Calculated properties

NaCaCdP [F4̄3m] was studied in DFT (PBEsol), where its G_Hill equals 21.59 GPa, its E_VRH equals 54.97 GPa, its second-order elastic constant C11 equals 73.35 GPa, its second-order elastic constant C12 equals 23.84 GPa and its second-order elastic constant C44 equals 19.71 GPa.